Calculated properties

| compound | case | theory | remark | result |
|---|---|---|---|---|
| a-In-Zn-O (cation ratio In:Zn = 1:1) | O atom (bonded to 2 In and 2 Zn; to 4 Zn without the defect; 1.55 Å from the defect) at an O vacancy with one H 4.2 Å away (charge +1; as H on metal; the missing O was bonded to 3 In and 1 Zn; the metals nearest to the vacant site are In at 2.0 Å, In at 2.3 Å, In at 2.5 Å, Zn at 2.6 Å and Zn at 2.6 Å) | LAK on r²SCAN geometries | such values missed their lab check; a learned potential made the glass | quadrupole coupling C_Q of ¹⁷O -1.80 MHz |
| wet-chemical oxidation of the Ge-Si bond of the SiGe model cluster Ge(OH)$_3$-SiH$_3$ by AcOOH with HF in water | 3 extra waters included explicitly, relative to the preassociated etchant at 1 M, multistep oxidation path | LC-ωPBE-D3(BJ)/SMD//B3LYP-D4 | this method missed its lab check; the change with temperature is unreliable; ωB97M-V's barriers for Ge and SiGe are far above those from measured etch rates | log10 of the Eyring rate per bond in s⁻¹ (80 °C, 1 mol/L of preassociated etchant) 0.2 |
| a (111) superlattice of perovskite BaTiO3 and CaTiO3 | 3 and 1 cation planes in turn, stress-free, space group P1 | DD-PBE0 on r²SCAN+rVV10 geometries | not checked against measurements | calculated band gap 3.5 eV |
| •N≡Si2Ga dangling bond with an added F, near the interface of Si$_3$N$_4$ on polar-face Al$_{0.25}$Ga$_{0.75}$N | 1.3 Å inside a-Si$_3$N$_4$, from interface 1, the metal face (0001) of Al$_{0.25}$Ga$_{0.75}$N against Si$_3$N$_4$ | HSE06 | one site in one model; a lower structure may be missing; the passivant doesn't stay bonded at the defect; the defect moves or rebonds away from this site; this method missed its lab check | transition level above valence band of Al0.25Ga0.75N (-1/-2) 1.60 eV |
| Ru(hfac)2(CO)2 adsorbed on Ru(0001) precovered with 0.6 hfac per nm² | 1.59 nm² cell, hfac: hexafluoroacetylacetonate | optB88-vdW//rev-vdW-DF2 | the same calculation in rev-vdW-DF2 missed its lab check on clean surfaces; an adsorbed state may be short-lived | adsorption energy (negative if bound) -3.55 eV; change in adsorption energy from the clean surface (positive if weaker) -0.07 eV |
| Ir(C$_2$H$_4$)$_2$(acac) on Ir(100) | acac: acetylacetonate | r²SCAN+rVV10//rev-vdW-DF2 | the same calculation in rev-vdW-DF2 missed its lab check | adsorption energy (negative if bound) -4.29 eV; formation energy (against Ir(s), CH4(g), H2O(g) and H2(g)) 7.34 eV |
| monoclinic zirconium oxide | barium-for-zirconium substitution, charge -1, spin 1/2, about C1 symmetry, nucleus: O with 1 O at 2.05 Å and 4 Zr at 2.14 to 2.74 Å, with the most spin | DD-PBE0 on HSE06 geometries | this charge is never the stable one | isotropic ¹⁷O hyperfine coupling a -80.1 MHz; axial ¹⁷O hyperfine coupling b (A∥ = a + 2b) -83.5 MHz; quadrupole coupling eQVzz/h of ¹⁷O -7.40 MHz; net spin on the atom (in its Voronoi cell) 0.512 electrons |
| Pt(CH$_2$CHCH$_2$)(CH$_2$CHCH)* → Pt(CH$_2$CHCH$_2$)* + CH$_2$CHCH* on Si-terminated PtSi(011) (b < a < c) | - | rev-vdW-DF2 | this method missed its lab check; the barrier may be far too high, as the path may not begin at the reactant's lowest pose | activation barrier from the adsorbed reactant 0.36 eV |